cubic tripotassium antimonide, under 2 GPa by LDA (remark: doubtful) => hole effective mass mh* harmonically averaged over directions 0.807 m_e